Computed values

With BEEF-vdW on rescaled rev-vdW-DF2 geometries, we obtain for H at a subsurface interstitial site of Cu(111) (H adlayer at 15.8 at./nm² (8 at./cell), most weakly held atom buried at its energetically preferred site 2.15–4.3 Å down, rest of the layer still on the surface) (remark: the same calculation in rev-vdW-DF2 missed its lab check on pure metals) an E − E(H on surface) of 0.36 eV.

With BEEF-vdW on rescaled rev-vdW-DF2 geometries, we obtain for subsurface interstitial H under the stepped Mo(321) surface (the most weakly bound atom of an adsorbed layer of 14.4 H atoms/nm² (8 per cell), with the others left on the surface, most stable site 2.15 to 4.3 Å deep) (remark: the same calculation in rev-vdW-DF2 missed its lab check on pure metals) an E − E(H on surface) of 1.04 eV.

Calculations on interstitial hydrogen in the subsurface region of stepped Ir(211) (H adlayer at 9.6 at./nm² (7 at./cell), most weakly held atom buried at its energetically preferred site 2.15–4.3 Å down, rest of the layer still on the surface) with r2SCAN+rVV10 on rescaled rev-vdW-DF2 geometries (remark: the same calculation in rev-vdW-DF2 missed its lab check on pure metals) yield an E − E(H on surface) of 1.57 eV.

Calculations on H absorbed interstitially just beneath the RhAl(110) surface with Al/Rh termination (H adlayer at 10.6 at./nm² (8 at./cell), most weakly held atom buried at its energetically preferred site 2.15–4.3 Å down, rest of the layer still on the surface) with BEEF-vdW on rescaled rev-vdW-DF2 geometries (remark: the same calculation in rev-vdW-DF2 missed its lab check on pure metals) yield an E − E(H on surface) of 1.40 eV.